Computed values

LiGaSnS4 [I-4] / DFT (PBEsol) / harmonic mean of the directional hole effective masses 0.806 m₀ / isotropic shear modulus μ (Hill approximation) 15.50 GPa / aggregate Young's modulus Y (VRH) 39.05 GPa / C11 38.92 GPa / C12 12.58 GPa
cubic InB₃N₄ [P4̄3m], +2% isotropic strain within the (111) plane / RS-DDH / calculated E_gap 4.7 eV
rhombohedral Ag₂CaSnCl₆ [R3] / DFT (PBEsol) / min. optical phonon freq. at Γ (imag. as negative) 43.42 1/cm / mean high-frequency relative permittivity 4.189 / long-wavelength index of refraction (isotropic average) 2.047 / n_e − n_o -0.022
monoclinic Cu₂NiSiO₄ [P2/m] / AM05+U / maximum local spin moment 1.741 μ_B
ScAgZrS4 [Imma] / DFT (PBEsol) / polycrystalline transverse sound velocity 2.440 km/s / θ_D from the mean sound velocity 295.1 K
cubic Ba₄TeO₃ [Pm3̄m] / DFT (r2SCAN) / electron effective mass 0.45 m₀
L21 Co₂FeAl, under uniaxial strain of -2.4% in the [001] direction / hybrid DFT (HSE06) / volume 11 Å³/atom
theta-Al₂Cu [I4/mcm] / hybrid DFT (HSE06) (remark: without LO-TO splitting) / highest phonon wavenumber at q = 0 (without LO–TO splitting) 316 1/cm